DFT (r2SCAN) run on GaAl₃ (Pmmm) finished: Im ε_inter at ħω = 0.5 eV = 152, Im ε_inter at ħω = 0.75 eV = 75, Im ε_inter at ħω = 1 eV = 32, Im ε_inter at ħω = 1.25 eV = 25, Im ε_inter at ħω = 1.5 eV = 45, Im ε_inter at ħω = 2 eV = 23
DFT (r2SCAN) run on MgAlGe (Pnma) finished: Im ε_inter at ħω = 3 eV = 30, Im ε_inter at ħω = 5 eV = 4.9
DFT (r2SCAN) run on Ti5Fe4Pt (P4/mmm) finished: Im ε_inter at ħω = 3 eV = 19, Im ε_inter at ħω = 5 eV = 9.7
r²SCAN+rVV10 run on RbIBr₃ (Pmmn) finished: Im ε_inter at ħω = 3 eV = 4.0, Im ε_inter at ħω = 5 eV = 0.56
DFT (r2SCAN) run on MgPdCuAu (F-43m) finished: Im ε_inter at ħω = 3 eV = 6.7, Im ε_inter at ħω = 5 eV = 3.9
DFT (r2SCAN) run on RhInGe (P-62m) finished: Im ε_inter at ħω = 0.5 eV = 99, Im ε_inter at ħω = 0.75 eV = 80, Im ε_inter at ħω = 1 eV = 40, Im ε_inter at ħω = 1.25 eV = 33, Im ε_inter at ħω = 1.5 eV = 28, Im ε_inter at ħω = 2 eV = 16
DFT (r2SCAN) run on CaZn₁₃ (Fm3̄c) finished: Im ε_inter at ħω = 3 eV = 21, Im ε_inter at ħω = 5 eV = 3.6
DFT (r2SCAN) run on Sr2Mg6Zn (C2/m) finished: Im ε_inter at ħω = 3 eV = 5.6, Im ε_inter at ħω = 5 eV = 1.6
DFT (r2SCAN) run on YAu₂Al₃ (C2/m) finished: Im ε_inter at ħω = 3 eV = 16, Im ε_inter at ħω = 5 eV = 6.7
DFT (r2SCAN) run on Pd₅CuAg₄ (P4/mmm) finished: Im ε_inter at ħω = 3 eV = 10, Im ε_inter at ħω = 5 eV = 4.7
r²SCAN+rVV10 run on NiCoTe4 (C2/m) finished: Im ε_inter at ħω = 3 eV = 10, Im ε_inter at ħω = 5 eV = 6.5
DFT (r2SCAN) run on Ru₂GeP (P2₁/c) finished: Im ε_inter at ħω = 3 eV = 19, Im ε_inter at ħω = 5 eV = 13
DFT (r2SCAN) run on SrPd₅Bi₂ (Immm) finished: Im ε_inter at ħω = 3 eV = 8.4, Im ε_inter at ħω = 5 eV = 6.5
DFT (r2SCAN) run on Y₂Ru₅Al₉ (I4/mmm) finished: Im ε_inter at ħω = 0.5 eV = 6.3, Im ε_inter at ħω = 0.75 eV = 15, Im ε_inter at ħω = 1 eV = 20, Im ε_inter at ħω = 1.25 eV = 28, Im ε_inter at ħω = 1.5 eV = 24, Im ε_inter at ħω = 2 eV = 21
DFT (r2SCAN) run on NiP (nickel monophosphide) (Pbca) finished: Im ε_inter at ħω = 3 eV = 16, Im ε_inter at ħω = 5 eV = 9.8
DFT (r2SCAN) run on Cu2Sn3 (R-3c) finished: Im ε_inter at ħω = 0.5 eV = 132, Im ε_inter at ħω = 0.75 eV = 116, Im ε_inter at ħω = 1 eV = 73, Im ε_inter at ħω = 1.25 eV = 62, Im ε_inter at ħω = 1.5 eV = 52, Im ε_inter at ħω = 2 eV = 22